Calculated properties

B2 NiAl (space group Pm-3m) | revPBE | N(E) within ~0.2 eV of E<sub>F</sub> 0.439 states/eV per atom | ⟨v<sub>F</sub>⟩ 6.734 10⁵ m/s
(100)-oriented orthorhombic GaPt<sub>2</sub>Sb surface (space group Pmn2<sub>1</sub>), 5.7 Å film | DFT-PBEsol | N(E) within ~0.2 eV of E<sub>F</sub> 0.566 states/eV per atom
(001)-oriented fcc La surface, 10.3 Å film | RPBE | N(E) within ~0.2 eV of E<sub>F</sub> 1.699 states/eV per atom
(101)-oriented tetragonal Ru<sub>5</sub>NbTi<sub>4</sub> surface (space group P4/m), 11.2 Å film | DFT-PBEsol | N(E) within ~0.2 eV of E<sub>F</sub> 0.677 states/eV per atom
tetragonal AlCo<sub>2</sub>Ta (space group P4/mmm) | DFT-PBEsol | N(E) within ~0.2 eV of E<sub>F</sub> 0.716 states/eV per atom | ⟨v<sub>F</sub>⟩ 3.754 10⁵ m/s
(001)-oriented tetragonal Cu<sub>2</sub>Ni surface (space group I4/mmm), 5.3 Å film | DFT-PBE (remark: doubtful) | N(E) within ~0.2 eV of E<sub>F</sub> 0.733 states/eV per atom
Ag (space group Fm-3m), (001) surface, 10.1 Å film | WC | N(E) within ~0.2 eV of E<sub>F</sub> 0.255 states/eV per atom
(110)-oriented tetragonal NiPt<sub>2</sub>Fe surface (space group P4/mmm), 7.7 Å film | DFT-PBE | N(E) within ~0.2 eV of E<sub>F</sub> 1.327 states/eV per atom | spin polarization near E<sub>F</sub> -47.91 % | maximum site-projected spin moment 3.169 μ_B
(101)-oriented tetragonal TlNi<sub>2</sub>S<sub>2</sub> surface (space group I4/mmm), 7.1 Å film | DFT-PBEsol | N(E) within ~0.2 eV of E<sub>F</sub> 0.957 states/eV per atom
W3Mo (space group Cmmm), (010) surface, 6.7 Å film | DFT-r2SCAN (remark: doubtful) | N(E) within ~0.2 eV of E<sub>F</sub> 0.744 states/eV per atom
(111)-oriented pyrite-type PdSe<sub>2</sub> surface, 10.9 Å film | DFT-PBE | N(E) within ~0.2 eV of E<sub>F</sub> 0.706 states/eV per atom
(101)-oriented γ-ZrH surface (space group P4<sub>2</sub>/mmc), 10.9 Å film | DFT-PBE | N(E) within ~0.2 eV of E<sub>F</sub> 0.761 states/eV per atom
(100)-oriented tetragonal IrWO<sub>4</sub> surface (space group P-42<sub>1</sub>m), 4.6 Å film | DFT (LDA) | N(E) within ~0.2 eV of E<sub>F</sub> 0.783 states/eV per atom
(001)-oriented monoclinic TiGeSi surface (space group C2/c), 8.6 Å film | r2SCAN+rVV10 | N(E) within ~0.2 eV of E<sub>F</sub> 0.801 states/eV per atom
(0001)-oriented rhombohedral TiOF surface (space group R-3m), 5.8 Å film | DFT-PBEsol | N(E) within ~0.2 eV of E<sub>F</sub> 0.723 states/eV per atom | spin polarization near E<sub>F</sub> 95.54 % | maximum site-projected spin moment 0.905 μ_B
(111)-oriented L12 Pd<sub>3</sub>La surface (space group Pm-3m), 7.3 Å film | DFT-PBE | N(E) within ~0.2 eV of E<sub>F</sub> 0.455 states/eV per atom
tetragonal Cu<sub>2</sub>LaSi<sub>2</sub> (space group I4/mmm) | DFT-PBEsol | N(E) within ~0.2 eV of E<sub>F</sub> 0.283 states/eV per atom
(001)-oriented monoclinic AgAu<sub>6</sub> surface (space group C2/m), 12.7 Å film | DFT-PBEsol (remark: doubtful: the k-mesh, or the interpolation on it, may be too coarse) | N(E) within ~0.2 eV of E<sub>F</sub> 0.296 states/eV per atom
trigonal NiPdSi (space group P3m1) | DFT-PBEsol | N(E) within ~0.2 eV of E<sub>F</sub> 0.499 states/eV per atom
Al<sub>2</sub>Pt, (110)-oriented slab, about 8 Å thick | DFT-r2SCAN | N(E) within ~0.2 eV of E<sub>F</sub> 0.406 states/eV per atom
LaRu2P2 (space group I4/mmm), (101) surface, 11.3 Å film | PBE+rVV10L | N(E) within ~0.2 eV of E<sub>F</sub> 0.710 states/eV per atom
(010)-oriented orthorhombic VNb surface (space group Cmmm), 4.6 Å film | DFT-PBE | N(E) within ~0.2 eV of E<sub>F</sub> 1.520 states/eV per atom
ZrTiTe4 (space group P2/m), sheet, 3 layers | PBE+D3(BJ) (remark: doubtful: the k-mesh, or the interpolation on it, may be too coarse) | N(E) within ~0.2 eV of E<sub>F</sub> 0.354 states/eV per atom
TiW (space group P21/m) | DFT (LDA) | N(E) within ~0.2 eV of E<sub>F</sub> 1.243 states/eV per atom | ⟨v<sub>F</sub>⟩ 3.233 10⁵ m/s
TiSeTe (space group P3m1), sheet, 1 layer | rev-vdW-DF2 | N(E) within ~0.2 eV of E<sub>F</sub> 0.398 states/eV per atom
IrPtGeSi (space group Pmc21), (010) surface, 6.1 Å film | DFT-PBE | N(E) within ~0.2 eV of E<sub>F</sub> 0.293 states/eV per atom
NiCu (space group P-6m2), (11-20) surface, 4.9 Å film | DFT-PBEsol (remark: doubtful) | N(E) within ~0.2 eV of E<sub>F</sub> 1.402 states/eV per atom
(11-20)-oriented rhombohedral Hf<sub>4</sub>CN<sub>3</sub> surface (space group R-3m), 6.4 Å film | DFT-PBEsol | N(E) within ~0.2 eV of E<sub>F</sub> 0.449 states/eV per atom
(11-20)-oriented hexagonal ZrHfN<sub>2</sub> surface (space group P-6m2), 4.7 Å film | revPBE | N(E) within ~0.2 eV of E<sub>F</sub> 0.643 states/eV per atom
(010)-oriented monoclinic NiPtGeSi surface (space group P2<sub>1</sub>/m), 3.6 Å film | DFT-PBEsol | N(E) within ~0.2 eV of E<sub>F</sub> 0.370 states/eV per atom
dhcp Al (space group P63/mmc), (0001) surface, 4.6 Å film | PBE+D3 | N(E) within ~0.2 eV of E<sub>F</sub> 0.603 states/eV per atom
(110)-oriented Heusler SnFe<sub>2</sub>Ti surface (space group Fm-3m), 4.2 Å film | DFT-r2SCAN (remark: doubtful) | N(E) within ~0.2 eV of E<sub>F</sub> 1.315 states/eV per atom